{"compound": "In5AgSe8", "space_group": "P-42m", "system": "hole-type charge carriers", "method": "r²SCAN+SOC", "remark": "The undoped crystal's own electrons and holes change the coefficient by 10 μV/K or more up to 10¹⁸ per cm³ at 600 K and up to 10¹⁹ at 900 K, and the second set's often at heavier doping and lower temperature too. Those values, of which some even have their sign reversed, hang on the gap, and on giving electrons and holes the same relaxation time. r2SCAN usually makes a gap too narrow. HSE06 gives these bands a gap of 1.19 eV", "thermoelectric power (TEP) at 900 K with doping of 1e+18 per cubic centimetre [μV/K]": -180, "thermoelectric power (TEP) at 900 K with doping of 1e+19 per cubic centimetre [μV/K]": 438, "thermoelectric power (TEP) at 900 K with doping of 1e+20 per cubic centimetre [μV/K]": 360, "thermoelectric power (TEP) at 900 K with doping of 1e+21 per cubic centimetre [μV/K]": 158}